r²SCAN run on Pu2O2S [P-3m1] finished: in-plane (ab) electron effective mass = 7.7 mₑ, electron mass parallel to the c-axis = 1.9 mₑ
r²SCAN run on Al2RuZr [P4/mmm] finished: mean Bader effective charge Q_B of Zr = 0.78 e, mean Bader effective charge Q_B of Ru = -2.82 e, mean Bader effective charge Q_B of Al = 1.02 e
r²SCAN run on RhNi5Sc6 [Cmmm] finished: N_3d(E_F) of Sc in states/(eV·Sc atom) = 0.50, N_3d(E_F) of Ni in states/(eV·Ni atom) = 0.48, N_4d(E_F) of Rh in states/(eV·Rh atom) = 0.32
r²SCAN run on BiSnAu2 [Pm] finished: n(Bi 6s) per atom summed over filled states = 1.9, mean energy of the filled bismuth 6s states measured from the Fermi level = -11.01 eV, n(Bi 6p) per atom summed over filled states = 3.2, mean energy of the filled bismuth 6p states measured from the Fermi level = -3.46 eV
r²SCAN run on In5RhBa [P4/mmm] finished: computed energy band gap = 0.00 eV
r2SCAN with spin–orbit coupling run on LaAsOSe2 [P4/nmm] finished: VB spin splitting = 0.00 meV, VB spin-splitting coefficient α = 0.00 eV Å, conduction-band spin splitting = 0.00 meV, spin-splitting coefficient α for conduction electrons = 0.00 eV Å
r²SCAN run on PdLi2TeO6 [Pnn2] finished: hole effective mass along [010] = 2.5 mₑ, hole eff. mass (a direction) = 12 mₑ, c-axis hole effective mass = 18 mₑ
r2SCAN+rVV10 shifted to the HSE06 gap run on K3Ag3MgBr8 [R-3m] finished: ordinary refractive index at 589 nm = 1.86, refractive index along the c axis at 589 nm = 1.83